First-principles data

crystal  functional  remark  WF_eff [eV]
interface between Re and HfO2  DFT-r2SCAN  a learned potential made the glass; this method failed a lab check: effective work function on HfO₂  4.15